First-principles data

With DFT-HSE06, we obtain for F on O's site next to interstitial F in monoclinic ZrO2 (P21/c) (charge -1, spin 1/2, on the O site with 3 Zr at a mean 2.09 Å, about C1 symmetry, nucleus: Zr with 6 O at 2.03 to 2.30 Å and 1 F at 2.34 Å, 3.42 Å from the atom with the most spin) (remark: not checked against measurements) an e²qQ/h (⁹¹Zr) of -43.1 MHz and a η of 0.78.
With DD-PBE0 on HSE06 geometries, we obtain for a Zr-site vacancy in zirconium orthosilicate (ZrSiO4) (I41/amd, No. 141) (charge -1, spin 1/2, about C1 symmetry, nucleus: Zr with 8 O at 1.98 to 2.38 Å, 2.38 Å from the atom with the most spin) (remark: this charge is never the stable one; the state is in doubt) an e²qQ/h (⁹¹Zr) of -48.9 MHz and a ∫(ρ↑ − ρ↓) dV over the atom's Voronoi cell of -0.009 electrons.
With DD-PBE0 on HSE06 geometries, we obtain for La on Hf's site next to Mg on Hf's site in HfZrO4 (Pc) (polar orthorhombic phase, Hf and Zr in alternate (001) planes, charge 0, spin 1/2, about C1 symmetry, nucleus: Zr with 7 O at 2.04 to 2.30 Å, 2.1 Å from the atom with the most spin) (remark: a lower, rearranged state exists) an e²qQ/h (⁹¹Zr) of -51.5 MHz and a ∫(ρ↑ − ρ↓) dV over the atom's Voronoi cell of -0.007 electrons.